We ran r2SCAN on SrIr₂Sb₂ (C2/m) and found that its Ir NQCC (absolute value) is 248 MHz and its highest NQR transition frequency for Ir is 125 MHz. When La4NiSb (P21/m) is calculated with r2SCAN, the Sb NQCC (absolute value) is 110 MHz and the highest NQR transition frequency for Sb is 32.7 MHz. When SrHgPb (P6₃mc) is calculated with r2SCAN, the Hg NQCC (absolute value) is 124 MHz and the highest NQR transition frequency for Hg is 61.8 MHz. We ran r2SCAN on LaAuO2 (R-3m) and found that its Au NQCC (absolute value) is 581 MHz and its highest NQR transition frequency for Au is 291 MHz. When Mg₄CuAu₂ (R3̄m) is calculated with r2SCAN, the Au NQCC (absolute value) is 19.8 MHz and the highest NQR transition frequency for Au is 9.92 MHz. We ran r2SCAN on Sr₆Os₂ON₆ (R3̄) and found that its Os NQCC (absolute value) is 705 MHz and its highest NQR transition frequency for Os is 352 MHz. When Mg₆Ir₂Au (P3̄m1) is calculated with r2SCAN, the Au NQCC (absolute value) is 33.8 MHz and the highest NQR transition frequency for Au is 16.9 MHz. When SrAuGa (P6₃/mmc) is calculated with r2SCAN, the Au NQCC (absolute value) is 424 MHz and the highest NQR transition frequency for Au is 212 MHz. We ran r2SCAN on Sr₂IrAl₂ (R3̄m) and found that its Ir NQCC (absolute value) is 258 MHz and its highest NQR transition frequency for Ir is 129 MHz. We ran r²SCAN+U+rVV10 on KHgMnCl₅ (C2/c) and found that its Hg NQCC (absolute value) is 192 MHz and its highest NQR transition frequency for Hg is 97.0 MHz. We ran r2SCAN on HfTi₄Ir (C2/m) and found that its Ir NQCC (absolute value) is 140 MHz and its highest NQR transition frequency for Ir is 74.4 MHz. When SrPuIrO₆ (P3̄1c) is calculated with r²SCAN+U, the Ir NQCC (absolute value) is 434 MHz and the highest NQR transition frequency for Ir is 228 MHz. We ran r²SCAN+rVV10 on CuAuTe (C2/m) and found that its Au NQCC (absolute value) is 195 MHz and its highest NQR transition frequency for Au is 105 MHz. We ran r2SCAN on RbAuH₂ (I4/mcm) and found that its Au NQCC (absolute value) is 1273 MHz and its highest NQR transition frequency for Au is 637 MHz. We ran r2SCAN on BaHg₂F₈ (I422) and found that its Hg NQCC (absolute value) is 212 MHz and its highest NQR transition frequency for Hg is 109 MHz. When La₃IrAu (Pnma) is calculated with r2SCAN, the Au NQCC (absolute value) is 273 MHz and the highest NQR transition frequency for Au is 144 MHz.